{"formula": "Ta3Nb2Mo2P7", "sg": "P3m1", "case": "neutral P vacancy (site 6 of 7), 42-atom cell, from the pure elements", "xc": "PBEsol", "defect formation energy [eV]": 4.43}
{"formula": "LiBaAlF6", "sg": "P312", "case": "neutral F vacancy, 27-atom cell, from the pure elements", "xc": "BLYP+D3", "defect formation energy [eV]": 6.96}
{"formula": "copper germanium selenide (Cu₂GeSe₃)", "sg": "P31m", "case": "neutral selenium vacancy (V_Se) (next to 2 Cu and 2 Ge), 36-atom cell, from the pure elements", "xc": "HSE06", "remark": "doubtful: it includes the strain energy of another functional's geometry", "defect formation energy [eV]": 0.36}
{"formula": "ordered Hf₀.₁₂₅Ti₀.₈₇₅N", "sg": "Cmmm", "case": "neutral interstitial nitrogen (Nᵢ), 32-atom cell, from the pure elements", "xc": "PBEsol", "defect formation energy [eV]": 3.67}